formula, space group, theory, formation energy [eV per atom]
CaRu2O6, "P-31m, #162", DFT (r2SCAN), -1.66